rhombohedral MgGa2SnO6 in R3 by DD-r2SCANH → calculated electronic band gap 5.58 eV
tetragonal Ca2CdZnO4 in I-42m by TASK → calculated electronic band gap 2.92 eV
hexagonal Hf3Rh3Ni2B in P-62m by HSE06 → calculated electronic band gap 0.00 eV
Ca2Pt3Ag in R-3m by PBEsol → calculated electronic band gap 0.00 eV